Relaxed structures from a DFT study of one impact of a neutral 25 eV N atom on a rearranged form of bare β-Si3N4(0001); incident along the normal, on a line that passes 1.78 Å from N 0.8 Å below the top and 0.46 Å from Si 1.9 Å below the top

They can include metastable forms, forms that only their symmetry keeps from distorting, and reference structures, such as a clean host or a free molecule. Many lattices were held, and may come from another functional. Learned potentials proposed many of the starting structures, and made any amorphous part.

A slab after an impact (18 H, 61 N and 45 Si atoms, net moment 1 μB), relaxed in r2SCAN with the first 60 atoms held:
124
Lattice="-6.5791 11.3953 0 -13.1581 0 0 0 0 21.5" pbc="T T F"
H -2.251 0.976 2
H -6.299 1.361 2
H -11.187 1.461 2
H -8.83 4.775 2
H -12.878 5.159 2
H -4.608 5.26 2
H -15.409 8.573 2
H -6.299 8.957 2
H -11.187 9.058 2
H -8.612 1.866 2.36
H -13.816 2.727 2.36
H -3.89 3.005 2.359
H -15.191 5.664 2.36
H -7.236 6.525 2.36
H -10.469 6.803 2.359
H -8.612 9.463 2.36
H -13.816 10.323 2.36
H -17.048 10.602 2.359
N -4.386 0 3.197
Si -2.672 0.212 3.197
Si -5.427 1.379 3.197
Si -11.638 2.207 3.197
N -13.362 2.392 3.197
N -8.549 2.426 3.197
N -4.406 2.779 3.197
N -10.965 3.798 3.197
Si -9.251 4.011 3.197
Si -12.006 5.177 3.197
Si -5.059 6.006 3.197
N -15.128 6.225 3.197
N -6.782 6.191 3.197
N -10.985 6.577 3.197
N -4.386 7.597 3.197
Si -15.83 7.809 3.197
Si -5.427 8.975 3.197
Si -11.638 9.804 3.197
N -13.362 9.989 3.197
N -8.549 10.023 3.197
N -17.564 10.375 3.197
N -8.772 0 4.649
N -2.173 1.02 4.649
N -11.188 1.372 4.649
N -6.376 1.406 4.649
Si -8.099 1.591 4.649
Si -14.31 2.42 4.649
Si -3.908 3.586 4.649
N -2.193 3.799 4.649
N -8.752 4.818 4.649
N -12.955 5.205 4.649
N -4.609 5.171 4.649
Si -14.678 5.389 4.649
Si -7.731 6.218 4.649
Si -10.487 7.384 4.649
N -8.772 7.597 4.649
N -15.331 8.617 4.649
N -11.188 8.969 4.649
N -6.376 9.003 4.649
Si -8.099 9.188 4.649
Si -14.31 10.017 4.649
Si -17.066 11.183 4.649
Si -2.682 0.205 6.048
N -10.945 11.361 6.009
Si -5.362 1.348 6.061
Si -11.714 2.181 6.123
N -13.409 2.472 6.113
N -4.397 2.782 6.102
N -10.953 3.729 6.114
Si -9.257 3.995 6.065
Si -11.97 5.139 6.104
Si -5.128 5.982 6.121
N -15.005 6.229 6.15
N -6.817 6.305 6.097
N -11 6.615 6.12
N -17.483 7.516 6.125
Si -15.781 7.787 6.12
Si -5.346 8.904 6.057
Si -11.67 9.831 6.068
N -13.389 10.015 6.079
N -8.469 10.042 6.127
N -17.489 10.332 6.111
N -8.456 2.419 6.156
N -2.416 1.255 7.324
N -8.954 5.094 7.293
N -11.521 1.189 7.512
Si -14.399 2.49 7.55
N -4.993 5.005 7.518
Si -10.445 7.522 7.547
N -6.24 8.756 7.55
N -11.261 9.039 7.519
N -6.162 1.135 7.62
Si -3.916 3.669 7.577
Si -7.778 6.319 7.557
N -15.476 8.753 7.555
Si -7.887 9.324 7.618
Si -14.283 10.005 7.571
Si -17.027 11.229 7.595
Si -7.845 1.698 7.662
N -15.365 3.921 7.737
N -12.807 5.015 7.653
Si -14.536 5.48 7.707
N -8.698 0.111 7.826
N -8.737 7.778 7.793
Si -12.754 0.399 8.593
Si -6.199 4.202 8.615
Si -12.499 8.525 8.639
N -7.705 3.057 8.742
N -7.669 10.631 8.736
Si -4.92 1.407 8.845
Si -18.279 8.989 8.843
Si -2.197 0.573 8.898
Si -8.799 4.438 8.887
Si -11.606 5.367 8.875
N -11.505 7.071 8.918
N -13.836 1.687 9.027
N -4.86 3.091 8.986
N -7.264 5.507 9.047
N -14.753 6.489 8.992
N -18.016 10.661 8.972
Si -15.736 7.801 9.058
N -3.767 0.47 9.512
N -10.374 4.497 9.49
N -17.323 7.902 9.522
N -14.619 8.698 10.463
N -13.458 8.852 10.458
